First-principles data

a single Mo adatom on Co(0001) under 3% of biaxial compression | RPBE | nearest-neighbour distance to Co at the saddle point for the most facile hop 2.19 Å | Δz from the clean surface's topmost atom, at the saddle point of the hop with the lowest activation energy 1.72 Å | Bader charge at the saddle point of the lowest-barrier hop 0.37 e | abs(m$_{s}$) of the adatom from Hirshfeld partitioning, saddle point of the lowest-barrier hop 1.07 μB
α-quartz silicon(IV) oxide in P3$_{2}$21, interstitial F atom complexed with B replacing Si, charge -1, spin 1/2, about C1 symmetry, nucleus: F with 1 Si at 1.64 Å, part of the defect, 2.36 Å from the atom with the most spin | r²SCAN on HSE06 geometries (remark: in a test radical the isotropic part was over 25% off the all-electron value) | Fermi contact hyperfine constant for ¹⁹F 3.33 MHz | b(¹⁹F) in A∥ = a + 2b 11.7 MHz
reaction Ru(CH3CH)Cp(CO)2* → RuCp(CO)2* + CH3CH* on Ru(10-15) | harmonic transition-state theory on rev-vdW-DF2 (remark: this method missed its lab check on barriers) | log10(k$_{f}$/s⁻¹) at 200 °C 12.6 | log10(k$_{f}$/s⁻¹) at 300 °C 12.5 | log10(k$_{f}$/s⁻¹) at 400 °C 12.5 | log10(k$_{rev}$/s⁻¹) at 300 °C, per site at unit coverages -0.5
lone titanium adatom on suspended monolayer 1H-WSe$_{2}$ with one W and three of its coordinating Se atoms missing, cut from the upper surface | rev-vdW-DF2 on r²SCAN+rVV10 geometries (remark: not checked against measurements; assumes that the spin changes freely; leaving the opening costs more) | energy barrier for penetration through the sheet from above, measured from the landing site 0.12 eV | activation energy for passing through the sheet from below, starting from the landing site 0.00 eV
anatase TiO2 in I41/amd, F on O's site next to a vacancy of Ti, charge -3 | r²SCAN | ⟨q$_{Bader}$⟩ over 2 O atoms at 3.8 Å from the defect centre -1.17 e | ⟨q$_{Bader}$⟩ over 4 Ti atoms at 3.9 Å from the defect centre 2.29 e
elementary step CH$_{3}$F* + * → CH$_{3}$* + F* on CoSi$_{2}$(111) with Si termination | RPBE//rev-vdW-DF2 (remark: not checked against measurements) | ΔE$_{rxn}$ (species adsorbed separately) -1.65 eV
Zn(CH$_{2}$N$_{5}$)(H$_{2}$O)$_{5}$+ = Zn(CH$_{2}$N$_{5}$)(OH)(H$_{2}$O)$_{2}$ + 2 H$_{2}$O + H+ (aqueous), ligand, in any protonation state: 5-aminotetrazolate | LC-ωPBE-D3(BJ)/SMD//B3LYP-D4 with no outer waters and a literature proton hydration energy (remark: the same calculation in ωB97M-V/SMD missed its lab check; the method's mean absolute error on like measurements is 4.1 log units) | acidity constant pK_a at 25 °C 7.0
the gas-phase reaction Hf(NMe2)3(Me-amd) → Hf(NMe2)2(Me-amd) + NMe2, Me-amd: N,N'-dimethylacetamidinato | a collision-limit estimate on r²SCAN-D4//PBE0-D3(BJ) (remark: not checked against measurements) | log10 of an upper bound on the high-pressure rate constant in s⁻¹ at 200 °C -19.3 | log10 of an upper bound on the high-pressure rate constant in s⁻¹ at 300 °C -12.4 | log10 of an upper bound on the high-pressure rate constant in s⁻¹ at 400 °C -7.6